Calculated properties

Ti₆N (P3̄1m), (0001) plane strained biaxially by +1.5%; DFT-HSE06; lowest optical phonon at the zone centre (negative if imaginary): 179.1 cm⁻¹